1. V4FeMo3 in Fmmm: HSE06 hybrid DFT (remark: without LO-TO splitting) highest zone-center phonon frequency 327 cm-1